Q: What does HSE give for RbK2Cu2Cl7 (space group #139)?
A: The maximum magnitude of the atomic-sphere moment μ(Cu) is 0.69 Bohr magnetons.

Q: What does HSE give for MgFe2NbO6 (space group #1)?
A: The maximum magnitude of the atomic-sphere moment μ(Fe) is 3.93 Bohr magnetons and the maximum magnitude of the atomic-sphere moment μ(O) is 0.11 Bohr magnetons.

Q: What does HSE give for Ti4SnTe8 (space group #166)?
A: The maximum magnitude of the atomic-sphere moment μ(Ti) is 0.71 Bohr magnetons.

Q: What does HSE give for La3Al2CrO9 (space group P-3m1)?
A: The maximum magnitude of the atomic-sphere moment μ(Cr) is 2.37 Bohr magnetons.

Q: What does HSE give for Mn2ScO4 (space group #74)?
A: The maximum magnitude of the atomic-sphere moment μ(Mn) is 4.01 Bohr magnetons.

Q: What does HSE give for SrCoF4 (space group P21)?
A: The maximum magnitude of the atomic-sphere moment μ(Co) is 2.63 Bohr magnetons.

Task: estimate the HSE result for Ba2ScBi2 (space group #72).
Answer: maximum magnitude of the atomic-sphere moment μ(Sc) 0.53 Bohr magnetons

Q: What does HSE give for Ca2MnO4 (dicalcium manganate) (space group #139)?
A: The maximum magnitude of the atomic-sphere moment μ(Mn) is 2.50 Bohr magnetons.
Experiment gives it an ordered moment of 2 μB (tetragonal, for Mn, 4.2 K).